Pb3Zr2SnO9 (P3m1), in the Pb3Zr2TiO9 lattice / DFT-HSE06 / theoretical minimum direct band gap 4.147 eV